Compound, Symmetry, System, Theory, Remark, Result
gas-phase reaction SiMe2(OMe)2 → SiMe(OMe)2 + Me, -, -, a collision-limit estimate on ωB97M-V//PBE0-D3(BJ), not checked against measurements, common logarithm of an upper bound on the high-pressure-limit rate constant in s⁻¹ at 200 °C -26.4; common logarithm of an upper bound on the high-pressure-limit rate constant in s⁻¹ at 300 °C -18.5; common logarithm of an upper bound on the high-pressure-limit rate constant in s⁻¹ at 400 °C -13.0
the gas-phase dissociation GaMe2(tBu) → GaMe(tBu) + CH3, -, -, r2SCAN-D4//ωB97X-D3(BJ), not checked against measurements, dissociation energy at 0 K 2.92 eV
gaseous TeH(SH)⁻, -, "doublet, anion of: hydrido(sulfanyl)tellurium", ωB97X-D3(BJ), -, "harm. freq. (mode 1/6, ascending) 177 cm⁻¹; harm. freq. (mode 2/6, ascending) 193 cm⁻¹; harm. freq. (mode 3/6, ascending) 333 cm⁻¹; harm. freq. (mode 4/6, ascending) 426 cm⁻¹; harm. freq. (mode 5/6, ascending) 2174 cm⁻¹; harm. freq. (mode 6/6, ascending) 2752 cm⁻¹"
4H-SiC, -, "W_Si, at the k site of Si, total magnetic moment 0 μ_B for q = +2 and 1 μ_B for q = +1", r²SCAN, such values missed their lab check, luminescence band width at 0 K for capture of an electron by the defect with charge +2 0.37 eV
"hcp Ru (21-31) twin boundary, H segregant", -, 1 solute atom per 0.93 nm², GGA-PBEsol, only its sign in r2SCAN was checked against measurements, "solute-induced change in the work of separation per solute atom in the Rice-Wang model, solute staying where cleavage leaves it (negative = embrittling) -0.47 eV"
amorphous Si₃N₄ surface with 4.3 NH₂ nm⁻² and 4.3 NH nm⁻², -, "reaction [C6H4N3]* + Mo(CO)6 → [C6H4N3]Mo(CO)5* + CO at a full inhibitor layer of benzotriazole (bound by benzotriazole + NH2* → C6H4N3* + NH3; 3.4 per nm²), 1.16 nm² surface unit cell, gas-phase pressure of 10 Pa", transition-state theory on HSE06-D3(BJ)//r2SCAN+rVV10, not checked against measurements; its edge-sharing tetrahedra may be unusually reactive; one patch of a glass that a learned potential made; other bonds change too; the slab has a lower form; with estimated vibrations, Arrhenius activation energy of the reaction from the adsorbed state at 250 °C 1.79 eV; log10 of the forward rate constant from the adsorbed state (s⁻¹) at 250 °C -5.0; log10 of the rate constant of the reverse reaction in s⁻¹ at 250 °C 7.2; log10 of the reaction probability at 250 °C -15.8
pair of neutral In and Sb atoms in vacuum, -, "lowest-lying state found, central collision (b = 0), energy in the centre-of-mass frame", scalar-relativistic MP2, not checked against measurements, distance of closest approach r_0 at E = 1 eV 2.095 Å; distance of closest approach r_0 at E = 3 eV 1.962 Å; distance of closest approach r_0 at E = 10 eV 1.748 Å; distance of closest approach r_0 at E = 30 eV 1.507 Å; distance of closest approach r_0 at E = 100 eV 1.233 Å
gaseous InClBr, -, name: bromochloroindium, ωB97X-D3(BJ), -, R_In–Cl 2.338 Å; R_In–Br 2.472 Å; angle between the In–Br and In–Cl bonds 119 deg
tetragonal HfSiO₄, I4₁/amd, "Va_O, charge -3, spin 1/2, about Cs symmetry, nucleus: O with 1 Si at 1.77 Å and 2 Hf at 2.09 to 2.20 Å, 3.76 Å from the atom with the most spin", PBEsol on HSE06 geometries, the state is in doubt, ¹⁷O hyperfine coupling (A_xx + A_yy + A_zz)/3 3.01 MHz; b(¹⁷O) in A∥ = a + 2b -1.27 MHz; ¹⁷O NQCC -2.62 MHz; integrated spin magnetization in the atom's Voronoi volume 0.017 electrons
pair of neutral Ca and Sr atoms in vacuum, -, "lowest state found, E(AB) − E(A) − E(B)", scalar-relativistic PBE0, not checked against measurements, interatomic potential energy U(r) at r = 3.25 Å 0.600 eV; interatomic potential energy U(r) at r = 3.5 Å 0.207 eV; interatomic potential energy U(r) at r = 3.75 Å -0.026 eV; interatomic potential energy U(r) at r = 4 Å -0.142 eV
β-Ga₂O₃, -, "Fe_Ga, lowest formation energy configuration for each q", HSE, the spin is unsure; the supercell may bias an open shell's anisotropy; not checked against measurements, "(+1/0) charge transition level above the VBM at -1.5% hydrostatic volume change 0.688 eV; (+1/0) charge transition level above the VBM at +1.5% hydrostatic volume change 0.593 eV; (+1/0) charge transition level above the VBM at -2% biaxial strain in the (001) plane 0.757 eV; (+1/0) charge transition level above the VBM at +2% biaxial strain in the (001) plane 0.440 eV; thermodynamic transition level ε(+1/0) relative to the valence band maximum, uniaxial stress along [100] giving -1% strain 0.682 eV; thermodynamic transition level ε(+1/0) relative to the valence band maximum, uniaxial stress along [100] giving +1% strain 0.605 eV"
m-HfO₂, -, "Va_O-Va_O associate, charge -1, spin 1/2, on the O site with 4 Hf at a mean 2.20 Å and the O site with 4 Hf at a mean 2.20 Å, about Ci symmetry, nucleus: Hf with 7 O at 2.02 to 2.25 Å, 3.91 Å from the atom with the most spin, mean of 2 alike", HSE, -, integrated spin magnetization in the atom's Voronoi volume 0.001 electrons; d-projected spin magnetization within the atom's PAW sphere 0.001 electrons
amorphous SiO2 with 4.1 OH per nm², -, "C atom (in a molecule with no bond to the surface; bonded to 2 H and 2 C; one of 2 alike) of intact adsorbed trimethyl(pyrrolidino)silane, coverage 0.69 per nm²", HSE06 ΔSCF on r2SCAN+rVV10 geometries, "not checked against measurements; one small patch, and a learned potential made the glass; the surface is metastable, as it has a lower form; at best metastable, as a reacted form is lower", core-level C 1s binding-energy shift (relative to C bonded to 2 H and 2 C in gaseous SiMe3(NC4H8)) -0.27 eV
adsorbed NO on the Si-terminated (111) surface of CoSi₂ at a preadsorbed Si coverage of 16.1 atoms nm⁻², -, lateral cell area: 1.12 nm², rev-vdW-DF2, -, "d(N_ads–Si_surf), shortest 1.75 Å; d(O_ads–Si_surf), shortest 1.74 Å; N-O bond length of the adsorbed species 1.49 Å"
hydrolysis of the Si–N bond in the silicon nitride cluster model Si(OH)₃-NH₂ by water in aqueous solution, -, "1 further explicit water, in pure water, associative path", ωB97M-V/C-PCM//B3LYP-D4, this method missed its lab check; ωB97M-V's Si-N barriers are far below those from measured etch rates, Gibbs free energy barrier at 25 °C (largest rise from the reactants or any preceding minimum) 72.3 kJ mol⁻¹; log10(k_Eyring/s⁻¹) per bond at 25 °C in pure water 0.1
bare Cu(111), -, "ordered monolayer of the thiol C18H38S (R-SH → RS* + ½ H2, R = octadecyl), 5.21 molecules per nm², 2 per cell", rev-vdW-DF2, not checked against measurements; without the metal adatoms that real thiolates bind, "ΔE_rxn per molecule (vs uncoated surface + gas, negative if favourable) -2.57 eV; monolayer formation energy per unit area from the uncoated surface and the gas (negative if favourable) -13.4 eV/nm²"
elementary step MoO(NH)(OH)* → MoO₂(NH)* + H* on β-Mo₂N(001) (Mo/N termination), -, -, RPBE//rev-vdW-DF2, the program warned about an electronic state, activation barrier relative to the adsorbed reactant 0.83 eV
amorphous InGaZnO4 of low density (5.53 g/cm³), -, "Zn atom (bonded to 4 O; to 3 O without the defect; 2.27 Å from the defect) at interstitial H (charge -1; as a hydroxyl; nearest metals Zn at 2.3 Å, Zn at 2.4 Å, Ga at 3.0 Å, In at 3.0 Å and Zn at 3.0 Å)", HSE06 on r2SCAN geometries, "such values missed their lab check; a learned potential made the glass; metals trap two of the electrons, and in HSE06 such forms are almost never as stable as charge +1; includes a lasting rearrangement of the glass", C_Q(⁶⁷Zn) -13.6 MHz
the gas-phase ion-pair formation e⁻ + InMe2(OH2) → InMe(OH2)⁺ + CH3⁻ + e⁻, -, -, PBE0-D3(BJ)//ωB97X-D3(BJ), not checked against measurements, thermochemical threshold at 0 K 7.92 eV
SiGe (space group F-43m) doped with 8.7×10²⁰ cm⁻³ Sn occupying 3.7% of the Si sublattice, -, "neutral dopants arranged periodically in an ordered alloy, cell fixed to the undoped r2SCAN cell", r²SCAN, not checked against measurements, average linear lattice strain if the cell were allowed to relax 0.368 %; lattice strain Δa/a_0 normalised by the number of dopant atoms per unit volume 4.23 Å³; calculated E_g(strained) − E_g(unstrained) for the dopant-induced lattice strain alone 0.017 eV
the gas-phase reaction GaMe2Br → GaMeBr + Me, -, -, a collision-limit estimate on ωB97M(2)//PBE0-D3(BJ), not checked against measurements, common logarithm of an upper bound on the high-pressure-limit rate constant in s⁻¹ at 200 °C -16.6; common logarithm of an upper bound on the high-pressure-limit rate constant in s⁻¹ at 300 °C -10.5; common logarithm of an upper bound on the high-pressure-limit rate constant in s⁻¹ at 400 °C -6.2
rhombohedral TiBaO₃, -, Cᵢ, r²SCAN, -, "nearest-neighbour C–O distance, charge state +4 1.28 Å; nearest-neighbour C–O distance, charge state +2 1.28 Å; nearest-neighbour C–O distance, charge state -1 1.29 Å; nearest-neighbour C–O distance, charge state -2 1.33 Å"
bare W(110) surface, -, "HfCl4 adsorbed on a full inhibitor layer of 1,2,4-triazole (bound by triazole → C2H3N3*; 2.7 per nm²), less one molecule per cell,, slab cell with a surface area of 1.48 nm²", r2SCAN+rVV10, not checked against measurements, non-dissociative adsorption energy (negative if bound) -3.39 eV
reaction Ru(dmbd)(CO)3* → Ru(CO)3* + dmbd* on Ru/Si-terminated CsCl-type RuSi(110), -, "dmbd: 2,3-dimethylbutadiene", harmonic transition-state theory on optB88-vdW//rev-vdW-DF2, "the same calculation in rev-vdW-DF2 missed its lab check on barriers; the path may rise further; only an estimate, as no saddle converged", "log10 of the forward rate constant in s⁻¹ at 200 °C 5.6; log10 of the forward rate constant in s⁻¹ at 300 °C 6.7; log10 of the forward rate constant in s⁻¹ at 400 °C 7.5; log₁₀(k_−1/s⁻¹), reverse step, per site with θ = 1 for each reacting adsorbate, T = 300 °C -5.7; common logarithm of the reaction probability per molecule striking the surface from the gas at 300 °C -3.3"
"H_i defect in amorphous In-Zn oxide, cation ratio In:Zn = 5:1", -, mean across sites, DD-PBE0 + transition-state theory with r2SCAN prefactors, a learned potential made the glass; not checked against measurements, "order of magnitude (log10) of the per-second rate at which the proton moves to another O by its lowest-barrier hop at 100 °C, charge state +1 5.1; order of magnitude (log10) of the per-second rate at which the proton moves to another O by its lowest-barrier hop at 250 °C, charge state +1 7.3; order of magnitude (log10) of the per-second rate at which the proton moves to another O by its lowest-barrier hop at 400 °C, charge state +1 8.5"
gas-phase ion-pair dissociation e⁻ + GeOCl → GeO⁺ + Cl⁻ + e⁻, -, -, PBE0-D3(BJ)//ωB97X-D3(BJ), not checked against measurements, thermochemical threshold at 0 K 8.79 eV
oxygen vacancy with 2 incorporated hydrogen atoms near the interface of amorphous HfO₂ on amorphous InGaZn₄O₇, -, "a-HfO₂ side of interface 1, d = 5.4 Å", HSE, one site in one model; the defect moves or rebonds away from this site; a lower structure may be missing; the passivant doesn't stay bonded at the defect; not checked against measurements, "binding energy (positive if bound) relative to 2 separate atoms of interstitial H 4.7 Å into the amorphous HfO₂, Fermi level at the VBM of amorphous InGaZn₄O₇ -1.98 eV; H binding energy, positive when bound, referenced to 2 separate H_i 4.7 Å into a-HfO₂, E_F at mid-gap of a-InGaZn₄O₇ -1.98 eV; H binding energy, positive when bound, referenced to 2 separate H_i 4.7 Å into a-HfO₂, E_F at the CBM of a-InGaZn₄O₇ -1.98 eV"
Pt_1 on Ti(0001), -, -, transition-state theory on RPBE with PBEsol's prefactor, the same calculation in r2SCAN+rVV10 missed its lab check on barriers, hopping rate per path in the easiest direction at 25 °C 2.1e+08 s⁻¹; hopping rate per path in the easiest direction at 100 °C 1.4e+09 s⁻¹; hopping rate per path in the easiest direction at 250 °C 1.1e+10 s⁻¹; hopping rate per path in the easiest direction at 400 °C 3.7e+10 s⁻¹
gas-phase dissociative electron attachment e⁻ + LaCl2(NMe2) → LaCl2 + NMe2⁻, -, -, CCSD(T)//ωB97X-D3(BJ), not checked against measurements, thermochemical threshold at 0 K 3.30 eV
glassy In₂O₃, -, "In atom (bonded to 5 O; 2.86 Å from the defect) at an O vacancy (charge +2; the missing O was bonded to 4 In; nearest metals In at 2.1 Å, In at 2.2 Å, In at 2.9 Å, In at 3.0 Å and In at 3.9 Å)", HSE06 on r2SCAN geometries, "such values missed their lab check, which had only other elements; a learned potential made the glass", ¹¹⁵In quadrupolar coupling constant C_Q 314 MHz
CH₂CH on O-precovered Mo(110) (8.0 O/nm²), -, lateral cell area: 1.12 nm², rev-vdW-DF2, "this method missed its lab check on clean surfaces; the layer rearranges into a higher form than its reference, and a lower one may exist", ΔE_form (ref. CH₄(g) and H₂(g)) 1.63 eV
gaseous cymene, -, cymene: p-cymene, PBE0-D3(BJ), -, molecular dipole 0.03 D; HOMO energy -6.66 eV; calculated HOMO–LUMO energy gap 6.50 eV; ZPE 558.0 kJ mol⁻¹; standard molar entropy at 298 K 419 J/(mol K)